DFT results

Formula; Symmetry; Case; Theory; Remark; Result
Hf2 K1 La1 O6; Pmm2, No. 25; -; PBE; doubtful; hole mass (harmonic mean over directions) 1.579 m_e
Li5 O5 Ta1; C2/m, No. 12; -; PBE; doubtful; hole mass (harmonic mean over directions) 1.796 m_e
Cd1 Pb1 Te2; R3m, No. 160; -; PW91; -; "hole mass (harmonic mean over directions) 0.503 m_e; elastic constant C11 33.54 GPa; elastic constant C12 23.30 GPa; elastic constant C13 23.23 GPa; elastic constant C33 43.65 GPa"
cubic perovskite PbSnO₃; -; -; PBE; doubtful; hole mass (harmonic mean over directions) 1.649 m_e
Al5 In1 Sb6; Pmm2, No. 25; -; optB88-vdW; -; hole mass (harmonic mean over directions) 0.169 m_e
Nowotny–Juza LiZnP; -; +2% biaxial strain in the (001) plane; PBE; -; hole mass (harmonic mean over directions) 0.207 m_e
KLiTa2O6; R3m; -; LDA; doubtful; hole mass (harmonic mean over directions) 2.011 m_e
tetragonal CaTiO₃ perovskite; -; -3% uniaxial strain along [110]; PBEsol; -; hole mass (harmonic mean over directions) 0.651 m_e
InS; -; sheet, -1.5% uniaxial strain in its plane, at right angles to a shortest lattice vector; TPSS; doubtful; hole mass (harmonic mean over directions) 4.267 m_e
Ca3 Cl2 Ga2 O5; I4/mmm, No. 139; -; PBE+D3(BJ); -; hole mass (harmonic mean over directions) 1.431 m_e
Tl3AsSe2S; Cm; -; PBEsol; -; hole mass (harmonic mean over directions) 0.440 m_e
Ga1 In4 N6 Y1; Cm, No. 8; -; PBEsol; doubtful; hole mass (harmonic mean over directions) 1.825 m_e